formula & system & functional & remark & result \\
\hline
interstitial O2 in amorphous InGaZnO_x (In:Ga:Zn = 4:2:3) & site by a void, relaxed structure for q = 0: triplet O2, r(O–In) = 2.59 Å at one end, no O–metal bond at the other & HISS & a learned potential made the glass; not checked against measurements, and a related check on crystals missed; one site in one model & transition level below conduction band (0/-2) 0.91 eV \\
low-density amorphous InGaZnO4 (5.24 g/cm³) with one O atom replaced by F & 3-fold O site, pre-defect distances 1.86/1.88 Å to Ga and 2.04 Å to Zn & DD-PBE0 & a learned potential made the glass; not checked against measurements; one site in one model & transition level below conduction band (+1/-1) -0.17 eV \\
oxygen vacancy in amorphous indium–gallium oxide (In:Ga atomic ratio 1:5) & realization no. 6 of the 180-atom cell & HSE06 (relaxed in HSE06) & a learned potential made the glass; not checked against measurements; the RPA puts such levels lower in energy; corrected for the glass's own relaxation & transition level below conduction band (+2/0, between each charge's most stable site) 0.25 eV \\
substitutional fluorine impurity (F_O) in amorphous In-Ga-Zn-O of composition In:Ga:Zn = 1:4:1 & site average & DD-PBE0 & a learned potential made the glass; not checked against measurements; some of its traps are shallow in r2SCAN, and may ionise in a larger cell & transition level below conduction band (+1/-1) -0.02 eV \\
F_O in amorphous Ga-Zn oxide (Ga:Zn = 1:2) & O site originally coordinated by Ga (1.89 Å) and three Zn (1.96, 2.01 and 2.02 Å) & HSE06 (relaxed in HSE06) & a learned potential made the glass; not checked against measurements; one site in one model; the ion has left its site, so it's more like an interstitial near a neutral vacancy & transition level below conduction band (+1/-1) -0.47 eV \\
substitutional chlorine impurity (Cl_O) in amorphous In-Ga-Zn-O of composition In:Ga:Zn = 4:1:1 & at an O site with original In–O bond lengths of 2.11, 2.11 and 2.11 Å & DD-PBE0 & a learned potential made the glass; not checked against measurements; one site in one model; may include the glass's own relaxation & transition level below conduction band (+1/-1) -0.42 eV \\
substitutional nitrogen impurity (N_O) in amorphous In-Ga-Zn-O of composition In:Ga:Zn = 3:1:2 & O site, original bond lengths Zn–O 1.93 Å, In–O 2.17 Å, Zn–O 2.22 Å, In–O 2.26 Å & DFT-HSE06 & a learned potential made the glass; not checked against measurements, and a related check on crystals missed; the RPA puts such levels lower in energy; one site in one model & transition level below conduction band (+1/-1) 0.43 eV \\
H interstitial in amorphous Ga2O3 & realization no. 5 of the 180-atom cell & DFT-HSE06 & a learned potential made the glass; not checked against measurements; the RPA puts such levels lower in energy & transition level below conduction band (+1/-1, between each charge's most stable site, counting only the hydride at -1) -0.09 eV; transition level below conduction band (+1/-1, between each charge's most stable site) 0.20 eV \\